Calculated properties

Crystal & Space group & Case & Method & Remark & Result \\
\hline
ZrSn3S8 & R-3m & - & DFT-PBE & - & directionally averaged hole effective mass (harmonic mean) 1.026 m_e; G_H 22.56 GPa; Hill-averaged Young's modulus 56.09 GPa; c11 71.40 GPa; c12 21.00 GPa \\
SrZrN2 & P4/nmm & at 20 gigapascals & DFT (r2SCAN) & - & directionally averaged hole effective mass (harmonic mean) 0.505 m_e \\
BaTi2O5 & C2 & -3.6% biaxial strain in the (100) plane, other dimensions held & DFT (r2SCAN) & - & directionally averaged hole effective mass (harmonic mean) 2.198 m_e \\
SrLaInO4 & I4mm & - & DFT-PBE & - & directionally averaged hole effective mass (harmonic mean) 0.816 m_e \\
chalcopyrite-type ZnSnP2 & - & - & DFT (r2SCAN) & - & directionally averaged hole effective mass (harmonic mean) 0.185 m_e \\
MgLa2O4 & I4/mmm & +2.4% uniaxial strain along [110], other dimensions held & DFT-PBE & doubtful & directionally averaged hole effective mass (harmonic mean) 1.780 m_e \\
corundum-type In2O3 & R-3c & +3% uniaxial strain along [0001] & DFT-PBE & doubtful & directionally averaged hole effective mass (harmonic mean) 1.540 m_e \\
ordered Si0.5Ge2.5N4 & Cc & (001)-plane biaxial strain: -2.4%, cell clamped out of plane & DFT-PBE & doubtful & directionally averaged hole effective mass (harmonic mean) 1.723 m_e \\
Hf3Ge3N8 & C2 & - & DFT (r2SCAN) & - & directionally averaged hole effective mass (harmonic mean) 0.968 m_e \\
MgScGaO4 & R3m & (0001) biaxial strain, ε = +1.5% & DFT (r2SCAN) & - & directionally averaged hole effective mass (harmonic mean) 1.415 m_e; strain energy E_s 4.388 meV atom⁻¹; average in-plane normal stress (+ tensile, − compressive) 4.199 GPa \\
MgZnSnO4 & Imma & +3% biaxial strain in the (001) plane, other dimensions held & DFT-PBEsol & doubtful & directionally averaged hole effective mass (harmonic mean) 1.596 m_e \\
tetragonal BaTiO3 & P4mm & - & DFT-PBE & - & directionally averaged hole effective mass (harmonic mean) 1.221 m_e \\